Computed values

GeO₄Si (space group C2, #5), -2% biaxial strain in the (001) plane
functional: PET-MAD-S 1.6 (machine-learned potential)
E_strain: 2.831 meV per atom
mean biaxial stress (tension positive): -1.490 GPa

Bi₂Te₃, 2D sheet, +1% biaxial strain in its plane
functional: SCAN
EA: 4.6 eV

Ta3Nb3Si4 (space group Amm2)
functional: PBE
E_f: -0.6 eV per atom

KInClBr (space group P4mm), -1% biaxial strain in the (100) plane
functional: PBEsol
calculated minimum direct band gap: 2.682 eV

NbP (space group Fm3̄m, #225)
functional: PW91
average DOS within approximately ±0.2 eV of the Fermi level: 0.775 states/eV per atom
average Fermi velocity: 6.509 10⁵ m/s

AsB₂N (space group P6̄m2, #187)
functional: rev-vdW-DF2
remark: doubtful
c-axis length: 6.694 angstrom

CaO₆Sn₂Sr (space group I4̄2m, #121)
functional: PBE
average electron effective mass: 0.29 mₑ

Y2O2Te (space group I4/mmm), +1% biaxial strain in the (001) plane
functional: PBEsol
atomic volume: 19 Å³/atom